Computed values

| Formula | Space group | Case | Theory | Remark | Result |
|---|---|---|---|---|---|
| cation-codoped polar orthorhombic HfO2 containing Al (6.25% of cation sites) and Ta (6.25% of cation sites) | - | biaxially strained (-2%) (001) film, one Hf28Al2Ta2O64 special quasi-random supercell, monodomain state, direction 1 the long axis and direction 3 the polar axis, with P measured from fluorite | r²SCAN | not checked against measurements | piezoelectric tensor component e33 -0.70 C/m²; piezoelectric tensor component e31 -1.49 C/m²; piezoelectric tensor component e32 -1.53 C/m²; piezoelectric tensor component e15 -0.22 C/m²; piezoelectric tensor component e24 0.67 C/m² |
| HNEt2 adsorbed on bare C54-TiSi2(001) | - | coverage 0.64 per nm², intact | r2SCAN+rVV10 | the thin slab distorts; the surface is metastable, as it has a lower form | surface deformation energy 0.12 eV; molecular deformation energy on adsorption 0.15 eV; interaction energy between the deformed adsorbate and the deformed surface -1.70 eV; nonlocal dispersion contribution to the adsorption energy -0.38 eV |
| IrCl(CO)2···HCl precursor complex on the gas-phase oxidative-addition pathway to IrHCl2(CO)2 | - | in the singlet electronic state | ωB97M-V//ωB97X-D3(BJ) | not checked against measurements | enthalpy relative to the separated reactants at 298 K -73.5 kJ mol⁻¹ |
| a-Si3N4 with an areal density of 4.3 per nm² for NH2 and 4.3 per nm² for NH | - | reaction [C2H3O2]* + Ru(chd)(CO)3 → [C2H3O2]Ru(chd)(CO)2* + CO (Ru(chd)(CO)3 = tricarbonyl(1,3-cyclohexadiene)ruthenium) at a full inhibitor layer of acetic acid (bound by AcOH + NH2* → C2H3O2* + NH3; 4.3 per nm²), less one molecule per cell,, cell footprint 1.16 nm² | r2SCAN+rVV10 | not checked against measurements; from a constrained structure, not a true saddle; its edge-sharing tetrahedra may be unusually reactive; one patch of a glass that a learned potential made; the slab has a lower form | energy of the transition state with respect to the separated reactants 1.12 eV; transition-state energy relative to the adsorbed state 1.92 eV |
| amorphous InGaZnO4 with a low mass density of 5.53 g cm⁻³ | - | O atom (bonded to 2 In and 2 Zn at 1.96 to 2.30 Å), quenched structure 7, no defects | r2SCAN with semicore states | such values missed their lab check; a learned potential made the glass | nuclear quadrupole coupling constant C_Q of ¹⁷O -2.17 MHz |
| zinc-blende-type AlN alloyed with Mg and V at cation fractions of 33.3% and 16.7%, respectively | - | no applied stress, one SQS realization with cell contents Al24Mg16V8N48 | r2SCAN+rVV10 | - | mean net Bader charge of Al 2.48 e; mean net Bader charge of V 1.97 e; mean net Bader charge of Mg 1.69 e; mean net Bader charge of N -2.13 e |
| amorphous In-Ga-Zn-O (In:Ga:Zn = 2:1:2) | - | In atom (neighbours O at 2.14, 2.16, 2.16, 2.23 and 2.27 Å; H at 1.92 Å; nearest metal Zn at 3.08 Å; 1.92 Å from the defect) at an O vacancy holding one H (charge -1; as H on metal; the missing O was bonded to 2 In and 2 Zn; nearest metals Zn at 2.0 Å, In at 2.1 Å, In at 2.3 Å, Zn at 2.4 Å and Ga at 2.7 Å) | r²SCAN | such values missed their lab check, which had only other elements; a learned potential made the glass; it may ionize in a larger cell; metals trap two of the electrons, and in HSE06 such forms are almost never as stable as charge +1 | nuclear quadrupole interaction constant C_Q(¹¹⁵In) 183 MHz; electric field gradient asymmetry parameter 0.84 |
| SiBrI⁺ formation from gas-phase SiBr2I (e⁻ + SiBr2I → SiBrI⁺ + Br + 2e⁻) | - | - | CCSD(T)//ωB97X-D3(BJ) | not checked against measurements | thermodynamic threshold energy at 0 K 11.10 eV |
| rutile tin dioxide | - | point defect O(i), charge +1, spin 1/2, about C1 symmetry, nucleus: Sn with 6 O at 1.96 to 2.10 Å, 2.09 Å from the atom with the most spin | HSE06 | the isotropic part lacks core polarization | smallest-magnitude principal value of the ¹¹⁹Sn hyperfine tensor 34.4 MHz; ¹¹⁹Sn hyperfine A-tensor eigenvalue with the second-largest absolute value 42.9 MHz; tin-119 hyperfine tensor eigenvalue with the largest absolute value 44.2 MHz |
| gaseous Mo(CO) | - | name: carbonylmolybdenum | ωB97M-V//ωB97X-D3(BJ) | - | E_elec(S=3) − E_elec(S=2) 0.21 eV |
| MoCoB | Pnma | r2SCAN structure, axes b < a < c | r²SCAN | - | Fermi velocity averaged over the Fermi surface 2.73 ×10⁵ m/s |
| Ta5 cluster on Al(111) | - | prior to any reaction with the substrate | PBEsol | the same calculation in r2SCAN+rVV10 missed its lab check; a larger cell may hold a lower, longer shape; rests on an intact structure that is metastable against reacting with the surface | energy of the heaped or upright form less the flat-lying form 0.03 eV |
| intermediate in the aqueous cleavage of the Si-O bond of Si(CH3)-O at a corner of the cage Si4O6, whose other corners bear H (a cluster model of a low-k organosilicate) by OH⁻ | - | 3 further explicit waters, etchant at 1 mol/L, associative path; at this point: adduct | B3LYP-D4/C-PCM | - | r(Si–O_leaving) 1.953 angstrom |
| otherwise H-terminated Si(001)-(2×1) | - | reaction SnH3* + H* → SnH2* + H2(g) (elimination from an adsorbed fragment; the group's H leaves with the other site's H) at neighbouring atoms of two dimers in one row (Ge-SnH3 and Ge-H), cell cross-section 2.36 nm² parallel to the surface | RPBE//r2SCAN+rVV10 | not checked against measurements | E_rxn to the isolated products, best site sampled 0.28 eV |
| wurtzite ZnO | P63mc | N on O's site, net spin 2 μB at charge +1 and 1 μB at charge 0 | DD-r2SCAN + one-dimensional multiphonon theory with HSE06 coupling | one charge is never the lowest (negative U); from an extrapolated curve; near or past the s-wave limit, so it only shows fast capture; such values missed their lab check badly, and real capture can be far faster | direct non-radiative multiphonon capture cross-section for holes at 300 K, defect initially in charge state 0 3.7e-14 cm² |
| O interstitial at the (-5 -3 4)/(-3 2 1) asymmetric GB (31°) of θ-CuAl2 | - | site no. 12 of 88 in order of increasing energy from a machine-learning potential, 0.91 solutes per nm² | r2SCAN + Landauer transport | this method missed its lab check on pure metals' clean boundaries | RA_doped − RA_clean 0.053 fΩ m²; RA 1.05 fΩ m²; mean electron reflectivity seen from the (-5 -3 4) grain 50.7 %; mean electron reflectivity seen from the (-3 2 1) grain 49.1 %; Landauer conductance per unit area 0.4744 ×10¹⁵ S/m² |
| Si dangling bond (backed by three O) with added F near the interface of SiO2 on Si(001) (model 4) | - | d_int = 3.3 Å (in a-SiO2, from interface #1) | r²SCAN | one site in one model; its depth differs with its charge; the site was built around H, so may be tight; a lower structure may be missing; not checked against measurements | binding energy relative to an isolated F atom with the Fermi level at the Si valence band maximum (positive = bound) 6.58 eV; dissociation energy to release a free F atom with the Fermi level at midgap of Si (positive if bound) 6.96 eV |
| Sn in place of Ti at the 180° domain wall on (100) in tetragonal PbTiO3 | - | with a and b clamped to SrTiO3, charge 0, defect at (0.5, 0.5, 0.5) of the non-polar parent's cell, one defect per 65 Å² of wall | r2SCAN on r2SCAN+rVV10 geometries | not checked against measurements | defect–domain-wall binding energy (positive = attractive) 0.118 eV; absolute domain-to-domain energy difference of the defect 0.001 eV |
| α-Al2O3 | R-3c | interstitial N, charge +2, spin 1/2, about C1 symmetry, nucleus: Al with 6 O at 1.79 to 2.13 Å, 2.91 Å from the atom with the most spin | r2SCAN on HSE06 geometries | a lower, rearranged state exists; the isotropic part lacks core polarization | ²⁷Al Fermi contact coupling A_iso 14.2 MHz; axial hyperfine coupling constant b of ²⁷Al with A∥ = a + 2b 1.83 MHz |
| dissociative electron capture by gaseous OsF6 to give OsF5 + F⁻ | - | - | PBE0-D3(BJ)//ωB97X-D3(BJ) | not checked against measurements | thermodynamic threshold energy at 0 K 0.17 eV |
| amorphous In2O3 | - | In atom (bonded to 5 O and 1 H; to 4 O without the defect; 2.04 Å from the defect) at interstitial H (charge -1; as H on metal; nearest metals In at 1.9 Å, In at 2.0 Å, In at 2.9 Å, In at 3.1 Å and In at 3.1 Å) | LAK on r2SCAN geometries | such values missed their lab check, which had only other elements; a learned potential made the glass; usually not the lowest form at this charge | nuclear quadrupole interaction constant C_Q(¹¹⁵In) -271 MHz |
| two-atom system of uncharged C and Ne in free space | - | lowest state found, V(r)/(Z_1Z_2e²/4πε_0r) | scalar-relativistic r2SCAN | not checked against measurements | screening function at an interatomic distance of 0.7 Å 0.0434; screening function at an interatomic distance of 0.8 Å 0.0284; screening function at an interatomic distance of 0.9 Å 0.0190; screening function at an interatomic distance of 1 Å 0.0130; screening function at an interatomic distance of 1.1 Å 0.00919; screening function at an interatomic distance of 1.2 Å 0.00666 |
| first intermediate in the aqueous cleavage of the Si-Ge bond of Si(OSiH3)2(GeH3)-GeH3 (a cluster model of SiGe under its native oxide) by F⁻ | - | 3 further explicit waters, etchant at 1 mol/L, associative path; at this point: adduct | ωB97M-V/SMD//B3LYP-D4 | - | WBI of the Si–Ge bond to the leaving group 0.89; IAO partial charge of the central Si 1.19 e; IAO charge on the leaving Ge 0.14 e; Wiberg bond index of the newly formed Si–F bond 0.39 |
| gaseous MoF4(NHtBu) | - | name: (tert-butylamido)tetrafluoromolybdenum | ωB97M-V//ωB97X-D3(BJ) | not checked against measurements | electron affinity E(optimized neutral) − E(optimized anion) 2.54 eV |
| wurtzite AlN co-doped with Sr (4.17% of cation sites) and Ti (4.17% of cation sites) | - | no applied stress, one SQS realization with cell contents Al44Sr2Ti2N48 | PBEsol | - | piezoelectrically stiffened longitudinal sound velocity along the c axis 9.94 km/s |
| AlN(0001) slab with a mixed top termination of 75% Al–OH and 25% Al–H2O | - | Cl atom (bonded to Hf; accepting 3 H bonds from O; one of 4 alike) of intact adsorbed HfCl4, 1.00 nm⁻² coverage | r2SCAN ΔSCF on r2SCAN+rVV10 geometries | its lab check passed, but had no case like this; the slab has an unscreened polarization field; the surface is metastable, as it has a lower form; the slab's own field lowers the top's lines by roughly 0.55 eV against the substrate's; at best metastable, as a reacted form is lower; a bond of the surface opens | Cl 2p3/2 core-level binding energy (CLBE, from the surface's pre-adsorption vacuum level, aligned to one measured peak) 202.51 eV |
| bare Ru(0001) | - | reaction HfCp2Cl2 → C10H9Cl2Hf* + H* (by C-H scission; HfCp2Cl2 = dichlorobis(cyclopentadienyl)hafnium), 1.01 nm² cell | r2SCAN+rVV10 | other bonds change too | C–H separation at the saddle point for the bond that breaks 1.47 angstrom; TS imaginary frequency (lower bound) 827 cm⁻¹; ZPE contribution to the energy of the transition state measured from the separated reactants -0.23 eV |
| α-quartz silica | P3_221, no. 154 | nearest-neighbor Ga(Si)–C(Si) pair, charge state -1, C1 symmetry | PBEsol at r2SCAN's lattice | - | d_min(C–O) at the defect 1.335 angstrom |
| rhodium aluminide (RhAl) | Pm-3m, no. 221 | random distribution of interstitial carbon, c = 2.8/100 per lattice site | PBEsol | a cell changed shape, which a film might not allow | typical spacing from one carbon atom to the closest other carbon atom 4.22 angstrom; typical distance d(C–Al) to the closest Al atom 1.88 angstrom; typical distance d(C–Rh) to the closest Rh atom 2.09 angstrom; typical spacing from one aluminum atom to the closest other aluminum atom 2.93 angstrom; typical distance d(Al–Rh) to the closest Rh atom 2.55 angstrom; typical spacing from one rhodium atom to the closest other rhodium atom 2.93 angstrom |
| dissociative (e,2e) ionization of gas-phase CuCl(NH2) to NH2⁺ and neutral CuCl | - | - | B2GP-PLYP-D3(BJ)//ωB97X-D3(BJ) | not checked against measurements; the double hybrid and the other functionals disagree | thermodynamic threshold energy at 0 K 12.58 eV |
| cubic zinc-blende AlN with 83.3% of the cations substituted by Ga | - | no applied stress, one SQS realization with cell contents Ga40Al8N48 | LDA | not checked against measurements | relative energy with respect to the wurtzite phase 13.4 meV per formula unit |
| aqueous silicon nitride etch step in which water breaks the Si-N bond of the model cluster SiF3-NHSiH3 with the help of ethylene diamine | - | microsolvated by 3 extra waters, 1 mol/L etchant, associative route | LC-ωPBE-D3(BJ)/SMD//B3LYP-D4 | this method missed its lab check | Gibbs energy change ΔG for forming the prereaction complex from the separated reactants at 25 °C 22.5 kJ mol⁻¹; Gibbs free energy of the first intermediate (adduct) relative to the separated reactants at 25 °C -6.9 kJ mol⁻¹; relative Gibbs energy of TS2 (2 H transfers, 25 °C, separated reactants = 0) -10.4 kJ mol⁻¹; Gibbs energy ΔG of the 2nd intermediate (addition complex) relative to the infinitely separated reactants at 25 °C -61.0 kJ mol⁻¹; free energy of the third activated complex (H transfer) relative to the sum of the individual reactant free energies at 25 °C -14.0 kJ mol⁻¹; G_rel of the 3rd intermediate (adduct, T = 25 °C, zero at isolated reactants) -25.5 kJ mol⁻¹ |